- 4H-silicon carbide, H-vacancy pair (Hᵢ–v_Si), 4H polytype, charge -1, spin 1, on the hexagonal site of Si, about C3v symmetry, nucleus: Si with 4 C at 1.83 to 1.90 Å, 1.83 Å from the atom with the most spin, mean of 3 alike: HSE06 (remark: the isotropic part lacks core polarization) ²⁹Si isotropic hyperfine coupling constant 12.6 MHz, anisotropic HF interaction constant b for ²⁹Si (defined by A∥ = a + 2b) 0.10 MHz
- silicon (Si), Fe-Al pair (Feᵢ–Al_Si), charge +1, spin 2, about Cs symmetry, nucleus: Si with 3 Si at 2.35 to 2.40 Å, 1 Al at 2.51 Å and 1 Fe at 2.61 Å, 2.61 Å from the atom with the most spin, mean of 2 alike: HSE06 (remark: the isotropic part lacks core polarization) ²⁹Si isotropic hyperfine coupling constant -10.5 MHz, anisotropic HF interaction constant b for ²⁹Si (defined by A∥ = a + 2b) -3.31 MHz